{"compound": "clean CoSi₂(111) with the surface stacking sequence Si/Co/Si", "system": "Ru atom (bonded to 4 O, and to Co of the surface) of intact adsorbed RuO4, adsorbed at an areal density of 0.91/nm²", "method": "PBEsol ΔSCF on r2SCAN+rVV10 geometries", "remark": "its lab check passed, but had no case like this; partly dissociated, with a bond stretched by over 18%; may be in another magnetic state; its calibration, in a metal, may not carry over; at best metastable, as a reacted form is lower; a bond of the surface opens; less sure for a transition metal in a compound", "core-level Ru 3d5/2 binding energy (from the Fermi level, calibrated to one measured line) [eV]": 280.01}
{"compound": "bare AlN(10-10)", "system": "Cl atom (in Cl4Ta; bonded to Ta, and to Al of the surface; one of 3 alike) of reacted TaCl5 (split into Cl4Ta (on Al and N) and Cl (on Al)), coverage 1.08 per nm²", "method": "HSE06 ΔSCF on r2SCAN+rVV10 geometries", "remark": "its lab check passed, but had no case like this; other products may be lower", "core-level Cl 2p3/2 binding energy (from the vacuum level of the adsorbate-free surface, calibrated to one measured line) [eV]": 204.56}
{"compound": "wurtzite GaN", "system": "In–Fe complex (In_Ga–Fe_Ga), N↑ − N↓ equivalent to 5 μB at q = 0 and 4 μB at q = -1, higher-lying local minimum at q = -1", "method": "DD-r2SCAN", "remark": "such values missed their lab check", "vertical emission energy if radiative (electron capture at charge 0) [eV]": 0.06, "vertical photoionization energy (electron release from charge -1) [eV]": 1.16, "vertical emission energy if radiative (hole capture at charge -1) [eV]": 2.53, "vertical photoionization energy (hole release from charge 0) [eV]": 3.64}
{"compound": "Ta(NMe2)5 adsorbed on hydroxylated bixbyite In2O3(111), with 3.4 bridging OH per nm²", "system": "intact molecule, surface coverage 0.56 nm^-2", "method": "r2SCAN+rVV10", "remark": "not checked against measurements; the gap nearly closes, so it's sensitive to the cell and method; a bond of the surface opens", "adsorption energy (negative if bound) [eV]": -1.42}
{"compound": "amorphous oxide with a metal composition of In:Ga:Zn = 2:1:3", "system": "O atom (neighbours Zn at 1.94 Å (which has 4 O), Ga at 1.99 Å (5 O), Zn at 2.16 Å (5 O), In at 2.27 Å (6 O)), quenched, defect-free, sample ID 6", "method": "r2SCAN ΔSCF", "remark": "not checked against measurements; a learned potential made the glass", "core-level O 1s binding-energy shift (relative to its element's mean in the defect-free film) [eV]": -0.63}
{"compound": "In2O3 (Ia-3) with As on 3.12% of the In sites (9.5×10²⁰ cm⁻³)", "system": "periodic array of neutral dopants, site beside 6 O, at the undoped r2SCAN lattice, site symmetry 1, no spin-orbit coupling", "method": "TASK on r2SCAN geometries", "remark": "not checked against measurements; another form is close in energy, and other methods may prefer it", "computed mean energy of the lowest impurity band in the gap (above the valence band edge) [eV]": 0.09, "computed bottom of the lowest impurity band in the gap (above the valence band edge) [eV]": 0.04, "computed top of the lowest impurity band in the gap (above the valence band edge) [eV]": 0.11, "filling of the lowest impurity band in the gap [%]": 100, "share on As of the lowest impurity band in the gap [%]": 0.0, "share on As's neighbors of the lowest impurity band in the gap [%]": 31}
{"compound": "the reactant complex of the gas-phase abstraction Cu(acac)2 + Cl → Cu(CH3C(O)CHC(CH2)O)(acac) + HCl", "system": "triplet; acac: acetylacetonate", "method": "ωB97X-D3(BJ)", "entropy at 298 K and 1 bar relative to the separated reactants [J/(mol K)]": -113.6, "Cu-Cl distance (additional bond between the two reactants) [Å]": 2.73, "Cu-Cl Mayer bond order (additional bond between the two reactants)": 0.20, "C-Cl distance (additional bond between the two reactants) [Å]": 2.46, "C-Cl Mayer bond order (additional bond between the two reactants)": 0.44, "total Hirshfeld charge on the first reactant's atoms [e]": 0.30}
{"compound": "Si3H8 adsorbed on Si-terminated IrSi(011) (axes b < a < c) precovered with 2.5 CH2CHCH2 per nm²", "system": "1.57 nm² cell", "method": "r2SCAN+rVV10//rev-vdW-DF2", "remark": "the same calculation in rev-vdW-DF2 missed its lab check on clean surfaces; it may split as it lands; an adsorbed state may be short-lived; it binds differently on the clean surface", "change in adsorption energy from the clean surface (positive if weaker) [eV]": 0.24}